We ran r²SCAN with spin–orbit coupling on CrAlMgS4 (Imma, No. 74) and found that its m_orb(Cr) for M ∥ b is -0.016 μ_B and its Cr orbital magnetic moment (spin quantization axis along c) is -0.019 μ_B.
When ZnCuSr2O2Se2 (P3m1, No. 156) is calculated with r²SCAN with spin–orbit coupling, the magnetic anisotropy constant K is -0.057 MJ/m³, the magnetic anisotropy energy (MAE) is -0.057 meV per magnetic atom and the magnetization due to electron spin is 0.05 T.
When Ca4PdAu (P4/mmm) is calculated with r2SCAN, the Vzz(Au) is -3.37 ×10²¹ V/m², the Au quadrupolar asymmetry parameter ηQ is 0.00, the magnitude of the Au quadrupole coupling constant is 44.5 MHz and the position of the highest-frequency peak in the gold NQR spectrum is 22.3 MHz.
When FeCoS4 (P2_1/c, No. 14) is calculated with r²SCAN with spin–orbit coupling, the m_orb(Co) for M ∥ [1 0 0.28] is 0.034 μ_B, the m_orb(Fe) for M ∥ [1 0 0.28] is 0.002 μ_B and the m_orb(Co) for M ∥ b is 0.035 μ_B.
We ran r²SCAN+rVV10 on Pnma LaGaO3(110) on P3121 GeO2(10-10) and found that its work per unit area to separate the interface into two free surfaces is 1.78 J m-2 and its interface dipole potential is -1.93 eV.
When Sc2RbCl6 (C2/m, No. 12) is calculated with r²SCAN+rVV10 shifted to the HSE06 gap, the α_dir(589 nm) is 12 per μm.
We ran r2SCAN on IrNaIO6 (P312, No. 149) and found that its Vzz(Ir) is -26.0 ×10²¹ V/m² and its Ir quadrupolar asymmetry parameter ηQ is 0.31.
We ran r²SCAN with spin–orbit coupling on hole carriers in hexagonal GeSb4Te7 (remark: The undoped crystal's own electrons and holes change the coefficient by 10 μV/K or more up to 10¹⁸ per cm³ at 300 K, up to 10¹⁹ at 600 K and up to 10²⁰ at 900 K, and the second set's often at heavier doping and lower temperature too. Those values hang on the gap, and on giving electrons and holes the same relaxation time. r2SCAN usually makes a gap too narrow. HSE06 gives these bands a gap of 0.10 eV) and found that its S (300 K, doping 1e+21 cm⁻³) is 9 μV K⁻¹.
We ran GW (G₀W₀@r²SCAN) on HgCuAgSiS4 (I-4, No. 82) and found that its computed Eg is 1.4 eV.
We ran r²SCAN with HSE06 band edges on a Ta interstitial in γ-TaON (growth conditions giving the lowest defect formation energy) and found that its defect formation energy at mid-gap is -0.46 eV.
We ran r2SCAN on AuCuPd (I4mm, No. 107) and found that its Vzz(Au) is -0.70 ×10²¹ V/m², its Au quadrupolar asymmetry parameter ηQ is 0.00, its magnitude of the Au quadrupole coupling constant is 9.28 MHz and its position of the highest-frequency peak in the gold NQR spectrum is 4.64 MHz.
When In3NiTi12 (P4/mmm, No. 123) is calculated with r2SCAN, the E_hull is 38 meV/atom, the atomisation energy per atom is 4.42 eV per atom, the electronic DOS g(EF) is 0.49 per eV per atom, the bare Sommerfeld coefficient is 18.6 mJ/(mol K²) and the theoretical density is 5.70 g/cm^3.
We ran HSE06 with spin–orbit coupling on mobile electrons in Sc2Ca2Si2O (I4/mmm, No. 139) and found that its S (900 K, doping 1e+18 cm⁻³) is 17 μV K⁻¹, its S (900 K, doping 1e+19 cm⁻³) is 14 μV K⁻¹, its S (900 K, doping 1e+20 cm⁻³) is -7 μV K⁻¹ and its S (900 K, doping 1e+21 cm⁻³) is -51 μV K⁻¹.
When MgCu2 (Fd-3m) is calculated with LAK, the C33 is 128 GPa, the C44 is 45.2 GPa and the C66 is 45.2 GPa. As measured, it has a C44 of 42.3 GPa.
When the H interstitial in ZnBa3ON2 (P4/mmm, No. 123) is calculated with r²SCAN with HSE06 band edges, the (+/0) CTL above the VBM is 1.29 eV and the (+/0) CTL below the CBM is 0.00 eV.
When N at the O position in rhombohedral perovskite AlLaO3 (growth conditions giving the lowest defect formation energy) is calculated with r²SCAN with HSE06 band edges (remark: further charges may be stable), the defect formation energy at mid-gap is 1.59 eV.
When Hg2P3Cl (C2/c) is calculated with r2SCAN, the Vzz(Hg) is -57.6 ×10²¹ V/m², the Hg quadrupolar asymmetry parameter ηQ is 0.12, the magnitude of the Hg quadrupole coupling constant is 539 MHz and the position of the highest-frequency peak in the mercury NQR spectrum is 270 MHz.
When YHfIr (Pnma) is calculated with r2SCAN, the Hf quadrupolar asymmetry parameter ηQ is 0.01.
When wurtz-stannite AgCd2GaSe4 (Pmn21) is calculated with r²SCAN+rVV10, the √⟨u_a²⟩ of Ag at 298 K is 0.190 Å, the RMS atomic displacement (Ag, b axis, 298 K) is 0.192 Å, the rms displacement of Ag along c at 298 K is 0.178 Å, the √⟨u_a²⟩ of Cd at 298 K is 0.147 Å, the RMS atomic displacement (Cd, b axis, 298 K) is 0.151 Å and the rms displacement of Cd along c at 298 K is 0.149 Å.
We ran r²SCAN+rVV10 on Zn2TeSe (P3m1, No. 156) and found that its root-mean-square displacement of Zn along one axis at 298 K is 0.120 Å, its root-mean-square displacement of Te along one axis at 298 K is 0.107 Å and its root-mean-square displacement of Se along one axis at 298 K is 0.102 Å.
When a neutral Sb-site vacancy in half-Heusler NiMgSb (Sb-rich) is calculated with r2SCAN (remark: ends as Ni on Sb's site beside a vacancy of Ni), the Δμ_tot is 0.0 μ_B.
When hole carriers in BaZr4P6O24 (R-3, No. 148) is calculated with r²SCAN with spin–orbit coupling (remark: The holes are so heavy that they may hop rather than move in bands, which the calculation assumes), the max. power factor/τ (T = 300 K) is 4.5 ×10¹⁰ W/(m K² s), the max. power factor/τ (T = 600 K) is 5.3 ×10¹⁰ W/(m K² s) and the max. power factor/τ (T = 900 K) is 5.9 ×10¹⁰ W/(m K² s).
We ran r²SCAN+U+rVV10 on CoLiNaCl4 (C2, No. 5) and found that its electron density-of-states effective mass is 31 m0, its effective conduction band density of states (300 K) is 4.3e+21 cm⁻³, its separation between the lowest conduction band and the next one of the same spin is 0.28 eV, its mh* is 6.6 m0, its valence band DOS mass is 5.0 m0 and its Nv at room temperature is 2.8e+20 cm⁻³.
When N at the P position in marcasite-type FeP2 (Pnnm, No. 58) (growth conditions giving the lowest defect formation energy) is calculated with r²SCAN with HSE06 band edges, the E_f(q = +2, EF = E_VBM) is 1.58 eV.
We ran r2SCAN on pyrochlore Ir2Nd2O7 and found that its Pugh's ratio B/G is 2.52.
We ran r²SCAN with HSE06 band edges on Co on Pd's site in Ba2CaPd3O6 (Fmmm) (site 8g at 0.33 0 0) (remark: further charges may be stable) and found that its classical electron capture barrier ΔEb (initial charge +1) is 0.14 eV.
We ran HSE06 on Os at the Si position in a-SiN1.333 (remark: this method failed its lab check in oxides; a learned potential made the glass; often metastable) and found that its standard deviation of the (+2/+1) charge transition level above the VBM across sites is 0.33 eV.
We ran r²SCAN with spin–orbit coupling on Nb2V3Mn (P63/mmc) and found that its Mn orbital magnetic moment (spin quantization axis along c) is -0.002 μ_B and its orbital contribution to the Mn magnetic moment with spins oriented along the a axis is 0.002 μ_B.
We ran r²SCAN with HSE06 band edges on Sb on Ge's site in Mg2GeO4 (Pnma) (in the growth that favours it most) and found that its defect formation energy at mid-gap is 1.38 eV.
When Zn4B6O12Te (I-43m, No. 217) (T = 300 K) is calculated with r2SCAN, the phonon frequency below which 50% of the heat is carried is 52 cm-1 and the phonon frequency below which 90% of the heat is carried is 314 cm-1.
When Ga2Ir4CrMg (P4/mmm, No. 123) is calculated with r²SCAN with spin–orbit coupling, the magnetic anisotropy constant K is 4.32 MJ/m³ and the magnetic anisotropy energy (MAE) is 3.0 meV per magnetic atom.
We ran r²SCAN+rVV10 on SnIr2Ba2Si (P4mm, No. 99) and found that its minimum Ir–Si interatomic distance is 2.38 Å, its minimum Ir–Sn interatomic distance is 2.64 Å, its minimum Ba–Sn interatomic distance is 3.39 Å and its minimum Ba–Si interatomic distance is 3.42 Å.